According to rev-vdW-DF2, an ordered monolayer of the carboxylic acid C19H38O2 (R-COOH → RCOO* + ½ H2, R = octadecyl) on uncoated W2N(001) in the tetragonal β-Mo2N structure type (remark: not checked against measurements; the uncoated surface has a lower, rebuilt form; a small difference, which magnifies errors) has a reaction energy per added molecule (on going from 3.64 to 5.46 per nm², negative if favourable) of -4.3 eV.
At the r²SCAN+rVV10 on rev-vdW-DF2 geometries level, an ordered monolayer of the carboxylic acid C7HF5O2 (R-COOH → RCOO* + ½ H2, R = pentafluorophenyl) on clean Co(0001) single-crystal surface (remark: not checked against measurements; a small difference, which magnifies errors) shows a reaction energy per added molecule (on going from 2.72 to 3.17 per nm², negative if favourable) of -2.8 eV and a reaction energy per added molecule (on going from 3.17 to 3.81 per nm², negative if favourable) of -2.1 eV.
According to optB88-vdW on rev-vdW-DF2 geometries, an ordered monolayer of the carboxylic acid C7H5F9O2 (R-COOH → RCOO* + ½ H2, R = 1H,1H,2H,2H-perfluorohexyl) on bare Ta(110) (remark: not checked against measurements; a small difference, which magnifies errors; at one density or more, a carboxylate has bent over, and binds through its carbon too) has a reaction energy per added molecule (on going from 2.61 to 3.26 per nm², negative if favourable) of -5.5 eV and a reaction energy per added molecule (on going from 3.26 to 3.72 per nm², negative if favourable) of -2.4 eV.
At the rev-vdW-DF2 level, an ordered monolayer of the carboxylic acid C5H10O2 (R-COOH → RCOO* + ½ H2, R = butyl) on bare CoSi2(111), ending in a Si-Co-Si trilayer (remark: not checked against measurements; a small difference, which magnifies errors) shows a reaction energy per added molecule (on going from 3.28 to 4.10 per nm², negative if favourable) of -2.3 eV.